Calculated properties

Compound & System & Method & Remark & Result \\
\hline
amorphous Ga$_{2}$O$_{3}$ (a-Ga$_{2}$O$_{3}$) & H atom (no metal; nearest O at 2.28 and 2.31 Å) with the most spin in its sphere at interstitial H (charge 0; as unbonded H; nearest metals Ga at 2.4 Å, Ga at 2.4 Å, Ga at 2.5 Å, Ga at 2.7 Å and Ga at 3.0 Å) & HSE06 on r2SCAN geometries & a learned potential made the glass; this form is never the stable one in HSE06 & ¹H Fermi contact hyperfine coupling 1317 MHz; principal value of A(¹H) with the smallest magnitude 1311 MHz; middle eigenvalue of the ¹H hyperfine matrix (ordered by magnitude) 1319 MHz; principal ¹H hyperfine coupling constant of greatest magnitude 1323 MHz \\
amorphous In-Ga-Zn-O (In:Ga:Zn = 1:3:2) & H atom (neighbours Ga at 1.58 Å (which has 4 O), Zn at 2.09 Å (4 O); nearest O at 2.66 and 2.70 Å) at an O vacancy holding one H (charge 0; as H on metal; the missing O was bonded to 1 Ga and 3 Zn; nearest metals Zn at 1.4 Å, Ga at 1.8 Å, Ga at 3.2 Å, Zn at 3.4 Å and Ga at 3.6 Å) & LAK on r2SCAN geometries & not checked against measurements; a learned potential made the glass; this form is never the stable one in HSE06 & ¹H Fermi contact hyperfine coupling 1.2 MHz; principal value of A(¹H) with the smallest magnitude 0.3 MHz; middle eigenvalue of the ¹H hyperfine matrix (ordered by magnitude) 0.4 MHz; principal ¹H hyperfine coupling constant of greatest magnitude 2.8 MHz \\
amorphous Ga-Zn oxide (Ga:Zn = 1:2) & H that isn't a hydroxyl's at interstitial H (charge 0; with a neutral H atom or a hole on O) & r2SCAN meta-GGA & not checked against measurements; a learned potential made the glass; such forms are almost never the stable ones; some sites aren't minima in HSE06; some sites ionize in HSE06 & ¹H hyperfine Fermi contact term (8-site average) 692 MHz; lowest ¹H Fermi contact hyperfine coupling among 8 sites 284 MHz; highest isotropic hyperfine constant a$_{iso}$ of ¹H across 8 sites 1004 MHz; 1σ scatter of the ¹H Fermi contact coupling over 8 sites 231 MHz \\
amorphous In-Ga-Zn-O (In:Ga:Zn = 1:2:1) & H atom (neighbours In at 2.03 Å (which has 5 O); nearest O at 2.65 and 2.72 Å; H at 0.930 Å) at an O vacancy holding two H (charge +1; as H2; the missing O was bonded to 2 In, 1 Ga and 1 Zn; nearest metals Zn at 2.3 Å, In at 2.3 Å, In at 2.5 Å, Ga at 2.5 Å and In at 3.3 Å) & HSE06 on r2SCAN geometries & not checked against measurements; a learned potential made the glass; this form is never the stable one in HSE06 & ¹H Fermi contact hyperfine coupling 238 MHz; principal value of A(¹H) with the smallest magnitude 224 MHz; middle eigenvalue of the ¹H hyperfine matrix (ordered by magnitude) 228 MHz; principal ¹H hyperfine coupling constant of greatest magnitude 260 MHz \\
amorphous In-Ga-Zn oxide (In:Ga:Zn = 3:2:1) & H atom (neighbours Ga at 1.91 Å (which has 4 O), In at 2.43 Å (4 O); nearest O at 2.13 and 2.41 Å) with the most spin in its sphere at interstitial H (charge 0; as H on metal; nearest metals Ga at 1.9 Å, In at 2.4 Å, In at 2.5 Å, In at 2.6 Å and Ga at 2.9 Å) & HSE06 on r2SCAN geometries & a learned potential made the glass; this form is never the stable one in HSE06 & ¹H Fermi contact hyperfine coupling 1071 MHz; principal value of A(¹H) with the smallest magnitude 1065 MHz; middle eigenvalue of the ¹H hyperfine matrix (ordered by magnitude) 1070 MHz; principal ¹H hyperfine coupling constant of greatest magnitude 1077 MHz \\
amorphous In-Ga-Zn-O (In:Ga:Zn = 1:1:2) & H atom (neighbours Zn at 1.83 Å (which has 3 O), In at 1.88 Å (5 O); nearest O at 2.58 and 2.62 Å) at an O vacancy holding one H (charge 0; as H on metal; the missing O was bonded to 2 In and 2 Zn; nearest metals In at 1.9 Å, Zn at 2.0 Å, Zn at 2.2 Å, In at 2.7 Å and Zn at 3.5 Å) & HSE06 on r2SCAN geometries & not checked against measurements; a learned potential made the glass; this form is never the stable one in HSE06 & ¹H Fermi contact hyperfine coupling 53.6 MHz; principal value of A(¹H) with the smallest magnitude 49.8 MHz; middle eigenvalue of the ¹H hyperfine matrix (ordered by magnitude) 50.9 MHz; principal ¹H hyperfine coupling constant of greatest magnitude 60.0 MHz \\
amorphous In-Ga oxide (In:Ga = 1:5) & H atom (neighbours Ga at 1.58 Å (which has 2 O); nearest O at 2.60 and 2.69 Å) at an O vacancy holding one H (charge 0; as H on metal; the missing O was bonded to 3 Ga; nearest metals Ga at 1.8 Å, Ga at 2.1 Å, Ga at 2.3 Å, Ga at 3.2 Å and Ga at 3.3 Å) & LAK on r2SCAN geometries & not checked against measurements; a learned potential made the glass; it may ionize in a larger cell; this form is never the stable one in HSE06 & ¹H Fermi contact hyperfine coupling 80.8 MHz; principal value of A(¹H) with the smallest magnitude 78.1 MHz; middle eigenvalue of the ¹H hyperfine matrix (ordered by magnitude) 79.3 MHz; principal ¹H hyperfine coupling constant of greatest magnitude 84.8 MHz \\
amorphous In-Ga oxide (In:Ga = 1:1) & H atom (no metal; nearest O at 2.08 and 2.45 Å; H at 0.760 Å) at an O vacancy holding two H (charge +1; as H2; the missing O was bonded to 1 In and 2 Ga; nearest metals Ga at 1.8 Å, In at 2.1 Å, Ga at 3.0 Å, Ga at 3.0 Å and Ga at 3.2 Å) & HSE06 on r2SCAN geometries & not checked against measurements; a learned potential made the glass; it may ionize in a larger cell; this form is never the stable one in HSE06 & ¹H Fermi contact hyperfine coupling 73.8 MHz; principal value of A(¹H) with the smallest magnitude 71.5 MHz; middle eigenvalue of the ¹H hyperfine matrix (ordered by magnitude) 72.6 MHz; principal ¹H hyperfine coupling constant of greatest magnitude 77.2 MHz \\